GW (G₀W₀@r²SCAN) gives pyrochlore Lu2Ti2O7 [Fd-3m] a computed minimum direct band gap of 4.62 eV, a quasiparticle weight at the valence band maximum of 0.75, a Z(CBM) of 0.75, a computed band gap in the presence of spin-orbit coupling of 4.53 eV and a computed SOC-corrected minimum direct gap of 4.60 eV.
DFT-HSE06 gives Li7TaO6 [R3] a computed minimum direct band gap of 6.36 eV, a computed band gap in the presence of spin-orbit coupling of 6.09 eV and a computed SOC-corrected minimum direct gap of 6.30 eV.
DFT-HSE06 gives CoMoF6 [R-3] a computed minimum direct band gap of 2.07 eV.
DFT-r2SCAN gives SnP7 [P21/c] a computed minimum direct band gap of 1.06 eV, a computed band gap in the presence of spin-orbit coupling of 0.71 eV and a computed SOC-corrected minimum direct gap of 1.05 eV.